Computed values

Formula & System & Method & Hirshfeld spin population on the carbonyl ligand & Hirshfeld spin population on the nitrosyl ligand \\
\hline
gaseous Mo(MeCp)(CO)(NO)⁺ & doublet, cation of: carbonyl(methylcyclopentadienyl)(nitrosyl)molybdenum & ωB97X-D3(BJ) & 0.13 & -0.32 \\